Calculated properties

crystal	symmetry	method	VRH shear modulus G [GPa]	polycrystalline Young's modulus (Hill) [GPa]	second-order elastic constant C11 [GPa]	second-order elastic constant C12 [GPa]	second-order elastic constant C44 [GPa]	Poisson's ratio from the Hill-averaged bulk and shear moduli
Ti₆RhPd	Pm3̄, No. 200	r2SCAN meta-GGA	12.87	37.54	191.1	132.7	6.89	0.459